{"compound": "Hf2N2Sc", "space_group": "#71", "system": "at the lattice parameters of ScTi2N2", "method": "PBEsol", "electron-phonon coupling constant λ": 0.495, "electrons' mean free path at 300 K [nm]": 5.503}